At the TASK level, interstitial C near the interface of SiO2 on the polar faces of 4H-SiC (model 3) (0.9 Å into the amorphous SiO2 from interface 1, the Si face, (0001), of 4H-SiC against SiO2, bonded to 1 C + 1 H at charge +2, bonded to 1 C + 1 H + 1 Si at charge -2) (remark: one site in one model; one charge is only metastable; the defect moves or rebonds away from this site; the same calculation in HSE06 missed its lab check) shows a 0/-1 trap level above the valence band edge of 4H-SiC of 3.51 eV and a -1/-2 trap level above the valence band edge of 4H-SiC of 3.49 eV.